Task: estimate the PBEsol result for Ni4ZnCuAl2 (space group Cmmm) (remark: without LO-TO splitting).
Answer: highest zone-center phonon frequency 353 cm-1

Task: estimate the HSE06 result for purple gold (AuAl2) (under biaxial strain of -1.5% in the (111) plane).
Answer: theoretical band gap 0.00 eV
In the lab, unstrained AuAl2 (Fm-3m) shows a band gap of 0 eV (a metal, no gap).